Calculations on Nb6Ir7Al16 [Fm-3m] with r²SCAN yield a volume of 15 Å³/atom.

Calculations on Ni4La3Ge4 [Immm] with r²SCAN yield a volume of 19 Å³/atom.

With r2SCAN+rVV10, we obtain for TbSeBr [Pmmn] a volume of 31 Å³/atom.

Calculations on YNd2Na3S6 [C2/m] with r²SCAN yield a volume of 24 Å³/atom.

With r²SCAN, we obtain for Ga6NiBa [P4/mmm] a volume of 19 Å³/atom.

With r²SCAN, we obtain for Ba4AuSn [C2/c] a volume of 45 Å³/atom.

With r²SCAN, we obtain for RuGa2BiO8 [Cmmm] a volume of 11 Å³/atom.

Calculations on Dy4BIBr4 [C2/m] with r2SCAN+rVV10 yield a volume of 28 Å³/atom.